First-principles data

Within r²SCAN on HSE06 geometries, a hydrogen–nitrogen defect pair (H_i–N_O) in monoclinic hafnium oxide (charge +1, spin 1/2, on the O site with 3 Hf at a mean 2.08 Å, about C1 symmetry, nucleus: Hf with 6 O at 2.03 to 2.21 Å and 1 N at 2.50 Å, 2.5 Å from the atom with the most spin) (remark: this charge is never the stable one; the isotropic part lacks core polarization) is found to have an isotropic hyperfine coupling constant of ¹⁷⁷Hf of 2.89 MHz and a ¹⁷⁷Hf dipolar HFC A_dip (A∥ = A_iso + 2A_dip) of 5.85 MHz.